DFT results

Formula & Space group & Case & Functional & Remark & ω_max(Γ) [cm-1] \\
\hline
rhombohedral CdMgS2 & R3m, #160 & biaxial ε_∥ = -1%, (0001) plane & RPBE & without LO-TO splitting & 321 \\